We ran PET-OMAD-S (machine-learned potential) on B2AsP (P-4m2) and found that its V/N is 13 Å^3/atom.
When CdZn2S3 (I-4m2) is calculated with GGA-PBEsol, the V/N is 21 Å^3/atom.
When TiNb2Si2C5 (P3m1) is calculated with r2SCAN+D3(BJ)-ATM, the V/N is 12 Å^3/atom.
We ran r2SCAN meta-GGA on Ga3AlBP5 (R3m) (-2.25% axial strain in the [11-20] direction) and found that its V/N is 18 Å^3/atom.
We ran PET-OMAD-S (machine-learned potential) on Mg2CdC3N6 (C2/m) and found that its V/N is 12 Å^3/atom.
We ran rVV10 on MoHf2S6 (R-3) and found that its V/N is 21 Å^3/atom.
We ran HSE06 hybrid DFT on LaRh2B2P (I4/mmm) and found that its V/N is 15 Å^3/atom.
When Au3AgCu2 (P4/mmm) is calculated with HISS+SOC (remark: doubtful: it relaxed to a cell whose proportions differ from the given one's by over 8%), the V/N is 16 Å^3/atom.